- Y6Rh4Zn5Au in Amm2: r²SCAN (remark: doubtful) E_mix (ref. Y3Rh2Au3 and Y3Rh2Zn3, both P-62m) -4.133 meV/atom